BeSrAsH (space group No. 156) was studied in r2SCAN-L, where its volume per atom equals 16 Å³ per atom.